Simulation summary

We ran harmonic transition-state theory on RPBE//rev-vdW-DF2 on the elementary step SiHCl$_{3}$* + * → SiHCl$_{2}$* + Cl* on NbSi$_{2}$(10$\bar{1}$2) with Si termination (remark: the path may rise further; only an estimate, as no saddle converged) and found that its lg(k$_{rev}$/s⁻¹) at 300 °C, site-normalised, unit coverages is 4.7 and its log10 γ at 300 °C, γ = reaction probability per gas-surface collision is -8.5.

When the reaction CCHC* → CHC* + C* on Ru(0001) precovered with 3.9 CN per nm² (1.02 nm² cell) is calculated with harmonic transition-state theory on rev-vdW-DF2 (remark: this method missed its lab check on clean surfaces' barriers), the lg(k$_{rev}$/s⁻¹) at 300 °C, site-normalised, unit coverages is 5.3.

We ran harmonic transition-state theory on rev-vdW-DF2 on the reaction of adsorbed MoF$_{6}$ with adsorbed BH$_{2}$ to form adsorbed MoF$_{5}$ and BH$_{2}$F on Mo(321) (remark: this method missed its lab check on barriers; a lower path, on which other bonds change too, may exist; only an estimate, as no saddle converged; a reactant or product has no intact minimum) and found that its lg(k$_{rev}$/s⁻¹) at 300 °C, site-normalised, unit coverages is -7.3.

We ran harmonic transition-state theory on optB88-vdW//rev-vdW-DF2 on the reaction CO* → C* + O* on Rh(111) precovered with 4.0 CHC per nm² (1.01 nm² cell) (remark: the same calculation in rev-vdW-DF2 missed its lab check on clean surfaces' barriers; the surface itself rearranges; the layer rearranges into a lower form than its reference; the barrier may be too high, as the path starts above the reactants' lowest state; the layer rearranges into a higher form than its reference, and a lower one may exist) and found that its lg(k$_{rev}$/s⁻¹) at 300 °C, site-normalised, unit coverages is -2.9.

When the reaction MoH2* → MoH* + H* on Si-terminated hexagonal MoSi2(10-11) is calculated with harmonic transition-state theory on optB88-vdW//rev-vdW-DF2 (remark: the same calculation in rev-vdW-DF2 missed its lab check on barriers; the barrier may be far too high, as the path may not begin at the reactant's lowest pose), the lg(k$_{rev}$/s⁻¹) at 300 °C, site-normalised, unit coverages is 9.4.

We ran harmonic transition-state theory on r2SCAN+rVV10//rev-vdW-DF2 on the reaction Si2* → 2 Si* on Si-terminated NiSi2(111) (remark: the same calculation in rev-vdW-DF2 missed its lab check on barriers) and found that its lg(k$_{rev}$/s⁻¹) at 300 °C, site-normalised, unit coverages is 4.9.

We ran harmonic transition-state theory on optB88-vdW//rev-vdW-DF2 on the reaction Al(CH3CH(CH2)CH3)(Cp)* → Al(CH3CH(CH2)CH3)* + (Cp)* on Al-terminated θ-CuAl2(001) (remark: the same calculation in rev-vdW-DF2 missed its lab check on barriers; the path may not begin at the reactant's pose; no saddle was found on the path) and found that its lg(k$_{rev}$/s⁻¹) at 300 °C, site-normalised, unit coverages is 10.9.

We ran harmonic transition-state theory on r2SCAN+rVV10//rev-vdW-DF2 on the Ti(CH3)Cl3* + AlCl2* ⟶ Ti(CH3)Cl2* + AlCl3* step at the Al-terminated γ-TiAl (110) slab (remark: the same calculation in rev-vdW-DF2 missed its lab check on barriers; the energy of spin polarization is rev-vdW-DF2's; the slab's lower magnetic state isn't used) and found that its lg(k$_{rev}$/s⁻¹) at 300 °C, site-normalised, unit coverages is 11.8.

When the reaction SiBr* + H* → HBr* + Si* on Si-terminated C54-TiSi2(111) is calculated with harmonic transition-state theory on optB88-vdW//rev-vdW-DF2 (remark: the same calculation in rev-vdW-DF2 missed its lab check on barriers; the surface itself rearranges; only an estimate, as no saddle converged), the lg(k$_{rev}$/s⁻¹) at 300 °C, site-normalised, unit coverages is 9.3.

We ran harmonic transition-state theory on RPBE//rev-vdW-DF2 on Si$_{2}$H$_{6}$(ads) → SiH$_{3}$SiH$_{2}$(ads) + H(ads) on Si-terminated tetragonal WSi$_{2}$(112) and found that its lg(k$_{rev}$/s⁻¹) at 300 °C, site-normalised, unit coverages is -1.2 and its log10 γ at 300 °C, γ = reaction probability per gas-surface collision is -8.2.

We ran harmonic transition-state theory on rev-vdW-DF2 on Al(CH$_{3}$)$_{2}$Cl* + CoCl$_{2}$* → Al(CH$_{3}$)$_{2}$Cl$_{2}$* + CoCl* on CoAl(110) (Al/Co termination) (remark: this method missed its lab check on barriers; a bond is so stretched that an adsorbate may be little more than its pieces; a pose with a barely broken bond is lower; the program warned about an electronic state; close to its periodic image, so may depend on the cell's size; only an estimate, as no saddle converged) and found that its lg(k$_{rev}$/s⁻¹) at 300 °C, site-normalised, unit coverages is 4.1.

When the reaction WO$_{2}$Cl$_{2}$* + Zn* → WO$_{2}$Cl* + ZnCl* on the W(110) surface is calculated with harmonic transition-state theory on optB88-vdW//rev-vdW-DF2 (remark: the same calculation in rev-vdW-DF2 missed its lab check on barriers; only an estimate, as no saddle converged), the lg(k$_{rev}$/s⁻¹) at 300 °C, site-normalised, unit coverages is 8.5.

When the reaction star-C4* → CCC* + C* on Al/Sc-terminated Al3Sc(111) (star-C4: three bare carbon atoms around a fourth) is calculated with harmonic transition-state theory on rev-vdW-DF2 (remark: this method missed its lab check on barriers; an adsorbed atom has sunk below the surface), the lg(k$_{rev}$/s⁻¹) at 300 °C, site-normalised, unit coverages is -7.7.

We ran harmonic transition-state theory on r2SCAN+rVV10//rev-vdW-DF2 on the NiSi(111) surface step SiCH2CHCH2(a) → CH2CHCH2(a) + Si(a) (Ni/Si-terminated face) (remark: the same calculation in rev-vdW-DF2 missed its lab check on barriers) and found that its lg(k$_{rev}$/s⁻¹) at 300 °C, site-normalised, unit coverages is 2.9.

We ran harmonic transition-state theory on optB88-vdW//rev-vdW-DF2 on the surface reaction Al(CH3)3I* + TiI3* ⟶ Al(CH3)2I* + Ti(CH3)I3* on the Al-terminated Al3Ti(110) slab (remark: the same calculation in rev-vdW-DF2 missed its lab check on barriers; an adsorbate has partly split; only an estimate, as no saddle converged) and found that its lg(k$_{rev}$/s⁻¹) at 300 °C, site-normalised, unit coverages is 6.8.

When the reaction Ir(CH$_{2}$CHCH$_{2}$)(CO)$_{3}$* + O* → Ir(CH$_{2}$CHCH)(CO)$_{3}$* + OH* on the Ir(111) surface is calculated with harmonic transition-state theory on r2SCAN+rVV10//rev-vdW-DF2 (remark: the same calculation in rev-vdW-DF2 missed its lab check on barriers), the lg(k$_{rev}$/s⁻¹) at 300 °C, site-normalised, unit coverages is 2.7.